* PtTa$_{2}$O$_{6}$ (space group #136): PET-OMat-S (machine-learned potential) elastic stiffness constant C$_{44}$ 52.15 GPa, Poisson's ratio from the Hill-averaged bulk and shear moduli 0.344, longitudinal acoustic velocity (polycrystalline average) 5.282 km s⁻¹, transverse sound velocity v$_{t}$ of the polycrystalline aggregate 2.578 km s⁻¹, θ$_{D}$ from elastic constants 371.4 K
* In$_{3}$ScO$_{6}$ (space group #148): MACE-MPA-0 (machine-learned potential) elastic stiffness constant C$_{44}$ 63.33 GPa, Poisson's ratio from the Hill-averaged bulk and shear moduli 0.326, longitudinal acoustic velocity (polycrystalline average) 6.130 km s⁻¹, transverse sound velocity v$_{t}$ of the polycrystalline aggregate 3.115 km s⁻¹, θ$_{D}$ from elastic constants 438.5 K